Computed values

We ran r2SCAN on an As<sub>2</sub>KNbO<sub>8</sub>(001) slab in P2<sub>1</sub>/c and found that its surface energy is 0.29 J/m2.
We ran r2SCAN+rVV10 on an Au<sub>2</sub>HgSe<sub>3</sub>SiTe(110) slab in Cm and found that its surface energy is 0.34 J/m2.